AsBeGeP in #9, (110) surface plane by r2SCAN+rVV10 => surface energy 1.2 J/m2